| crystal | case | method | remark | result |
|---|---|---|---|---|
| bare Ta(110) | ordered monolayer of the thiol C7H8S (R-SH → RS* + ½ H2, R = benzyl), 5.21 molecules per nm², 2 per cell | rev-vdW-DF2 | not checked against measurements | average reaction energy per adsorbate (uncoated surface and gas as reference, negative = favourable) -2.83 eV; SAM formation energy per area vs the unfunctionalized surface and gas-phase precursor (favorable when negative) -14.8 eV/nm²; work function of the unfunctionalized surface 5.01 eV |
| unmodified platinum (111) | ordered monolayer of the thiol C2H6S (R-SH → RS* + ½ H2, R = ethyl), 3.75 molecules per nm², 1 per cell | optB88-vdW on rev-vdW-DF2 geometries | not checked against measurements | average reaction energy per adsorbate (uncoated surface and gas as reference, negative = favourable) -1.61 eV |
| bare tetragonal SrTiO3(001), TiO2-ended | ordered monolayer of the phosphonic acid C18H39O3P (R-PO(OH)2 → RPO3H* + H*, R = octadecyl, H* on a surface anion), 3.3 molecules per nm², 1 per cell | BEEF-vdW on rev-vdW-DF2 geometries | not checked against measurements | average reaction energy per adsorbate (uncoated surface and gas as reference, negative = favourable) -3.87 eV |
| unmodified iridium (111) | ordered monolayer of the carboxylic acid C13H10O2 (R-COOH → RCOO* + ½ H2, R = biphenyl-4-yl), 5.24 molecules per nm², 2 per cell | optB88-vdW on rev-vdW-DF2 geometries | not checked against measurements; a thicker slab probably binds a little more strongly | average reaction energy per adsorbate (uncoated surface and gas as reference, negative = favourable) -1.67 eV |
| unmodified cobalt (0001) | ordered monolayer of the thiol C11H25NS (R-SH → RS* + ½ H2, R = 11-aminoundecyl), 3.81 molecules per nm², 1 per cell | rev-vdW-DF2 | not checked against measurements | average reaction energy per adsorbate (uncoated surface and gas as reference, negative = favourable) -2.67 eV; SAM formation energy per area vs the unfunctionalized surface and gas-phase precursor (favorable when negative) -10.2 eV/nm²; work function of the unfunctionalized surface 5.22 eV |
| bare m-WO3(001) surface | ordered monolayer of the phosphonic acid C6H2F5O3P (R-PO(OH)2 → RPO3H* + H*, R = pentafluorophenyl, H* on a surface anion), 1.84 molecules per nm², 1 per cell | rev-vdW-DF2 | not checked against measurements; protons moved, so the layer isn't quite the equation's product | average reaction energy per adsorbate (uncoated surface and gas as reference, negative = favourable) -2.15 eV; SAM formation energy per area vs the unfunctionalized surface and gas-phase precursor (favorable when negative) -4.0 eV/nm² |
| bare (10-10) surface of AlN | ordered monolayer of the sulfonic acid C18H38O3S (R-SO3H → RSO3* + H*, R = octadecyl, H* on a surface anion), 2.59 molecules per nm², 2 per cell | BEEF-vdW on rev-vdW-DF2 geometries | not checked against measurements | average reaction energy per adsorbate (uncoated surface and gas as reference, negative = favourable) -5.89 eV |
| unmodified copper (100) | ordered monolayer of the alcohol C4H10O (R-OH → RO* + ½ H2, R = butyl), 5.26 molecules per nm², 2 per cell | rev-vdW-DF2 | not checked against measurements | average reaction energy per adsorbate (uncoated surface and gas as reference, negative = favourable) -0.69 eV; SAM formation energy per area vs the unfunctionalized surface and gas-phase precursor (favorable when negative) -3.6 eV/nm²; work function of the unfunctionalized surface 4.81 eV |
| bare Al(111) | ordered monolayer of the phosphonic acid C7H9O3P (R-PO(OH)2 → RPO3H* + ½ H2, R = benzyl), 4.15 molecules per nm², 2 per cell | rev-vdW-DF2 | not checked against measurements; a thicker slab binds a little more weakly | average reaction energy per adsorbate (uncoated surface and gas as reference, negative = favourable) -2.76 eV; SAM formation energy per area vs the unfunctionalized surface and gas-phase precursor (favorable when negative) -11.5 eV/nm² |
| bare (110) surface of NiAl | ordered monolayer of the alkyne C10H18 (R-C≡CH → RCC* + ½ H2, R = octyl), 3.46 molecules per nm², 2 per cell | rev-vdW-DF2 | not checked against measurements | average reaction energy per adsorbate (uncoated surface and gas as reference, negative = favourable) -1.70 eV; SAM formation energy per area vs the unfunctionalized surface and gas-phase precursor (favorable when negative) -5.9 eV/nm²; work function of the unfunctionalized surface 4.89 eV |
| bare rutile GeO2(110) | ordered monolayer of the thiol C4H10S (R-SH → RS* + H*, R = butyl, H* on a surface anion), 3.74 molecules per nm², 2 per cell | optB88-vdW on rev-vdW-DF2 geometries | not checked against measurements; sensitive to the slab's thickness | average reaction energy per adsorbate (uncoated surface and gas as reference, negative = favourable) -1.59 eV |
| bare rutile TiO2(110) | ordered monolayer of the phosphonic acid C11H23O3P (R-PO(OH)2 → RPO3H* + H*, R = undec-10-enyl, H* on a surface anion), 3.49 molecules per nm², 2 per cell | BEEF-vdW on rev-vdW-DF2 geometries | not checked against measurements; sensitive to the slab's thickness; protons moved, so the layer isn't quite the equation's product | average reaction energy per adsorbate (uncoated surface and gas as reference, negative = favourable) -2.38 eV |
| bare (10-10) surface of GaN | ordered monolayer of the carboxylic acid C5H10O2 (R-COOH → RCOO* + H*, R = butyl, H* on a surface anion), 4.06 molecules per nm², 2 per cell | BEEF-vdW on rev-vdW-DF2 geometries | not checked against measurements | average reaction energy per adsorbate (uncoated surface and gas as reference, negative = favourable) -3.12 eV |
| bare (100) surface of TiN | ordered monolayer of the amine C4H11N (R-NH2 → RNH2*, R = butyl), 3.74 molecules per nm², 1 per cell | rev-vdW-DF2 | not checked against measurements | average reaction energy per adsorbate (uncoated surface and gas as reference, negative = favourable) -1.11 eV; SAM formation energy per area vs the unfunctionalized surface and gas-phase precursor (favorable when negative) -4.2 eV/nm²; work function of the unfunctionalized surface 3.20 eV |
| bare La2O3(0001) in its hexagonal polymorph | ordered monolayer of the thiol C18H38S (R-SH → RS* + H*, R = octadecyl, H* on a surface anion), 2.99 molecules per nm², 2 per cell | BEEF-vdW on rev-vdW-DF2 geometries | not checked against measurements; includes a rearrangement of the surface | average reaction energy per adsorbate (uncoated surface and gas as reference, negative = favourable) -1.96 eV |
| bare (110) surface of RuO2 | ordered monolayer of the carboxylic acid C19H38O2 (R-COOH → RCOO* + H*, R = octadecyl, H* on a surface anion), 5.1 molecules per nm², 2 per cell | optB88-vdW on rev-vdW-DF2 geometries | not checked against measurements; r2SCAN+rVV10's magnetism here may be an artefact; not every molecule is bonded to the surface; protons moved, so the layer isn't quite the equation's product; without spin, though the layer may be magnetic | average reaction energy per adsorbate (uncoated surface and gas as reference, negative = favourable) -3.88 eV |